DFT results

interstitial H near the interface of Al2O3 on Al0.25Ga0.75N(0001), 5.0 Å into the amorphous Al2O3 from interface 1, the Ga face, (0001), of Al0.25Ga0.75N against Al2O3, bonded to 1 O at charge +1, bonded to 2 Al at charge -1 | hybrid DFT (HSE06) (remark: one site in one model; one charge is only metastable; the H stays a proton, with its electrons on the stack's own atoms; this method missed its lab check) | position of the vertical 0 → +1 level above the top of the valence band of Al₀.₂₅Ga₀.₇₅N 2.34 eV | energy gained by relaxing the defect in charge state +1 from the geometry of charge state 0 2.37 eV | mass-weighted structural difference between the equilibrium geometries in charge states +1 and 0 3.3 amu^½ Å
V_N near the Si₃N₄/Al₀.₂₅Ga₀.₇₅N interface on the polar faces of Al₀.₂₅Ga₀.₇₅N, 1.8 Å into the amorphous Si3N4 from interface 2, the N face, (000-1), of Al0.25Ga0.75N against Si3N4, at a site bonded to 3 Si | hybrid DFT (HSE06) (remark: one site in one model; this method missed its lab check) | position of the vertical +3 → +2 level above the top of the valence band of Al₀.₂₅Ga₀.₇₅N 2.61 eV | energy gained by relaxing the defect in charge state +2 from the geometry of charge state +3 1.38 eV | mass-weighted structural difference between the equilibrium geometries in charge states +3 and +2 2.0 amu^½ Å